{"formula": "Sc5SiSe5", "sg": "C2/m", "xc": "PBEsol", "DOS near E_F (about ±0.4 eV) [states/eV per atom]": 0.232}
{"formula": "NbRuCu4", "sg": "#216", "case": "Pd on the Ru site, 12.5% Pd", "xc": "r²SCAN", "DOS near E_F (about ±0.4 eV) [states/eV per atom]": 0.536}
{"formula": "Pd3Al", "sg": "#140", "xc": "TM", "DOS near E_F (about ±0.4 eV) [states/eV per atom]": 0.586}
{"formula": "Mn2Pd12BiSb", "sg": "#139", "xc": "TASK", "DOS near E_F (about ±0.4 eV) [states/eV per atom]": 0.563, "spin polarization near the Fermi level [%]": -3.61, "maximum local spin moment [Bohr magnetons]": 4.360}
{"formula": "NiAs-type TiSe", "case": "W on the Ti site, 1 in 18", "xc": "SOGGA11", "DOS near E_F (about ±0.4 eV) [states/eV per atom]": 0.735}
{"formula": "Ag3GaBi3S8", "sg": "#166", "case": "neutral Ag self-interstitial, 30-atom cell", "xc": "r²SCAN", "DOS near E_F (about ±0.4 eV) [states/eV per atom]": 0.214}
{"formula": "Ga12Al4AsN13P2", "sg": "#156", "case": "middle pair", "xc": "HSE06", "DOS near E_F (about ±0.4 eV) [states/eV per atom]": 0.028}
{"formula": "Sr2RuCoO6", "sg": "C2/m", "case": "neutral Co vacancy, 40-atom cell", "xc": "r2SCAN+rVV10", "DOS near E_F (about ±0.4 eV) [states/eV per atom]": 0.407, "spin polarization near the Fermi level [%]": 37.97, "net spin magnetisation per cell [Bohr magnetons]": 20.16, "maximum local spin moment [Bohr magnetons]": 2.990}
{"formula": "Hf3ZrTiSe9Cl", "case": "nanosheet, close pair", "xc": "HSE06", "DOS near E_F (about ±0.4 eV) [states/eV per atom]": 0.267}
{"formula": "Pd5Au", "sg": "#12", "xc": "SG4", "DOS near E_F (about ±0.4 eV) [states/eV per atom]": 1.618}
{"formula": "Ba2Ca7", "sg": "#162", "xc": "PBEsol", "DOS near E_F (about ±0.4 eV) [states/eV per atom]": 1.341}
{"formula": "Pt2AuTe3", "sg": "#164", "case": "Se on the Te site, 1 in 18", "xc": "HSE06", "DOS near E_F (about ±0.4 eV) [states/eV per atom]": 0.287}
{"formula": "GeSiC", "sg": "#164", "xc": "r²SCAN", "DOS near E_F (about ±0.4 eV) [states/eV per atom]": 0.088}
{"formula": "In7As3Sb4", "sg": "#12", "case": "Hg on the In site (next to 1 As and 5 Sb), 1 in 21", "xc": "rev-vdW-DF2", "DOS near E_F (about ±0.4 eV) [states/eV per atom]": 0.530}
{"formula": "Zr3C2Sn MAX phase", "case": "Hf on the Zr site (3-fold site), 1 in 18", "xc": "MS-PBEl", "DOS near E_F (about ±0.4 eV) [states/eV per atom]": 0.263}
{"formula": "Ba2AgCu", "sg": "Pmc21", "case": "Sr substituting for Ba (next to 4 Ag and 3 Cu), 1 in 16", "xc": "r2SCAN+SOC", "DOS near E_F (about ±0.4 eV) [states/eV per atom]": 0.668}
{"formula": "Pt5NiGeSi2", "sg": "#8", "case": "neutral Pt vacancy (11-fold site), 27-atom cell", "xc": "MS-PBEl", "DOS near E_F (about ±0.4 eV) [states/eV per atom]": 0.261}
{"formula": "ZrRuPdGa", "sg": "#119", "case": "neutral antisite Ru on the Pd sublattice, 32-atom cell", "xc": "HSE12", "DOS near E_F (about ±0.4 eV) [states/eV per atom]": 0.252}
{"formula": "La3Co2Sn7", "sg": "P2/m", "case": "neutral Sn-on-Co antisite, 24-atom cell", "xc": "HSE06", "DOS near E_F (about ±0.4 eV) [states/eV per atom]": 0.349}
{"formula": "Y5Sc4Rh4", "sg": "#87", "xc": "PBEsol", "DOS near E_F (about ±0.4 eV) [states/eV per atom]": 1.069, "Hill shear modulus [GPa]": 16.26, "Young's modulus (Voigt–Reuss–Hill average) [GPa]": 45.69, "C11 [GPa]": 96.17, "C12 [GPa]": 62.73, "C13 [GPa]": 78.91}
{"formula": "TaRh6Pt5", "sg": "#65", "xc": "vdW-DF-C09", "DOS near E_F (about ±0.4 eV) [states/eV per atom]": 1.152}
{"formula": "NdRu4Sb12", "sg": "Im-3", "case": "Pd substituting for Ru, 12.5% Pd", "xc": "r²SCAN", "DOS near E_F (about ±0.4 eV) [states/eV per atom]": 0.347, "spin polarization near the Fermi level [%]": 63.86, "net spin magnetisation per cell [Bohr magnetons]": 6.082, "maximum local spin moment [Bohr magnetons]": 2.954}
{"formula": "Zr6NbC7", "sg": "#166", "case": "neutral C vacancy (site 4 of 4), 42-atom cell", "xc": "r²SCAN", "DOS near E_F (about ±0.4 eV) [states/eV per atom]": 0.216}
{"formula": "MoSi3C4", "sg": "#25", "case": "Ga on the Si site (site 2 of 2), 8.33% Ga", "xc": "r²SCAN", "DOS near E_F (about ±0.4 eV) [states/eV per atom]": 0.307}
{"formula": "TaMo3S4Se4", "sg": "#1", "case": "Te on the Se site (site 3 of 4), 1 in 8", "xc": "rVV10", "DOS near E_F (about ±0.4 eV) [states/eV per atom]": 0.339}
{"formula": "Ta5C2N3", "sg": "#8", "xc": "HSEsol+SOC", "DOS near E_F (about ±0.4 eV) [states/eV per atom]": 0.383}
{"formula": "Ti2TlC", "sg": "P63/mmc", "xc": "HSE06", "DOS near E_F (about ±0.4 eV) [states/eV per atom]": 0.246}
{"formula": "Nb3B2", "sg": "#127", "case": "Sc on the Nb site (6-fold site), 1 in 18", "xc": "r2SCAN+SOC", "DOS near E_F (about ±0.4 eV) [states/eV per atom]": 0.352}
{"formula": "HfAuAg", "sg": "#129", "case": "neutral Ag vacancy, 24-atom cell", "xc": "PBEsol", "DOS near E_F (about ±0.4 eV) [states/eV per atom]": 0.420}
{"formula": "Sc2TiNbGe2", "sg": "#115", "xc": "HSE06", "DOS near E_F (about ±0.4 eV) [states/eV per atom]": 0.525}
{"formula": "Ta2Mo", "sg": "#164", "case": "neutral Mo vacancy, 36-atom cell", "xc": "HSE06", "DOS near E_F (about ±0.4 eV) [states/eV per atom]": 0.866}
{"formula": "B2 IrAl", "sg": "#221", "case": "W on the Ir site, 1 in 16", "xc": "HSE06", "remark": "doubtful: a missing or small moment may come from starting with too little spin, or none", "DOS near E_F (about ±0.4 eV) [states/eV per atom]": 0.159}